Calculated properties

Within HSE, V_Ga near the interface of pseudomorphic Al0.5Ga0.5N on GaN(0001) (6.2 Å deep in GaN from interface 1, the Ga-polar (0001) face of GaN in contact with Al0.5Ga0.5N, 4-fold N coordinated) (remark: one site in one model; a broken-symmetry spin state) is found to have a net spin moment (charge state +1) of 0.00 μB, a shortest distance across the vacancy, N-N (charge state +1) of 3.59 Å and a largest Hirshfeld spin of one atom, on N (charge state +1) of 0.76 μB.

one S atom on free-standing graphene with a single C vacancy whose 3 rim atoms are replaced by N (TS geometry for crossing the membrane) was studied in HSE06-D3(BJ) on r²SCAN+rVV10 geometries (remark: bonds of the sheet break open), where its net spin moment equals 1 μB.

near-interfacial V_O (H added) in SiO2/Si(001) (at a depth of 1.1 Å in amorphous SiO2 from interface 1) was studied in HSE (remark: one site in one model), where its net spin moment (charge state 0) equals 1 μB, its length of the H atom's shortest bond, to Si (charge state 0) equals 1.452 Å, its intrinsic atomic orbital (IAO) charge of the H atom (charge state 0) equals -0.18 e and its largest Hirshfeld spin of one atom, on Si (charge state 0) equals 0.58 μB.

the C_Si–F complex near the interface between SiO2 and the polar faces of 4H-SiC (at a depth of 3.2 Å in 4H-SiC, measured from interface 1 between its Si face (0001) and SiO2) was studied in HSE (remark: one site in one model), where its net spin moment (charge state +2) equals 1 μB and its largest Hirshfeld spin of one atom, on C (charge state +2) equals 0.51 μB.